| Formula | Case | Method | Result |
|---|---|---|---|
| the gas-phase ligand exchange Ni(CH2CHCH2)Cp + AlH3 → NiH(CH2CHCH2) + AlH2Cp | - | ωB97X-D3(BJ) | Ni-H bond length in the first product (bond formed by the reaction) 1.49 Å; Ni–H Mayer bond order in the first product (new bond) 0.83; first product's Hirshfeld charge on nickel 0.13 e; length of the new aluminum–carbon bond in the second reaction product 2.23 Å; Al–C Mayer bond order in the second product (new bond) 1.88; Hirshfeld partial charge q(Al) in the second product 0.40 e |
| gaseous NiHBr⁻ | doublet, anion of: bromohydridonickel | ωB97X-D3(BJ) | Ni–H distance 1.538 Å; Ni–Br distance 2.331 Å; Br–Ni–H angle 180 deg |
| gas-phase allyl/hydride exchange Ni(C3H5)Cp + SiH2Cl2 → Ni(H)Cp + SiHCl2CH2CHCH2 | - | ωB97X-D3(BJ) | Ni-H bond length in the first product (bond formed by the reaction) 1.54 Å; Ni–H Mayer bond order in the first product (new bond) 0.97; first product's Hirshfeld charge on nickel 0.21 e; length of the new silicon–carbon bond in the second reaction product 1.86 Å; Si–C Mayer bond order in the second product (new bond) 1.08; Hirshfeld partial charge q(Si) in the second product 0.36 e |